Computed values

1. hexagonal NbMoN₂ (112̄0) surface in P6̄m2, slab thickness = 5.9 Å: PBE electron work function 3.70 eV
2. monoclinic BaSnP₂O₈ in C2/m, neutral O self-interstitial, periodic cell with 36 atoms: r2SCAN maximum host-atom displacement 1.044 Å
3. trigonal NiTeSe (112̄0) surface in P3m1, slab thickness = 3.7 Å: r2SCAN mean NN distance 2.363 Å, vertical distance between the film's topmost and bottommost nuclei 2.007 Å, minimum nearest-neighbour distance 2.344 Å
4. hexagonal tungsten mononitride (101̄0) surface in P6₃mc, slab thickness = 7.6 Å: r2SCAN electron work function 4.35 eV; vs expt.: WN (phase not stated): work function 5 eV (capacitor top electrode material)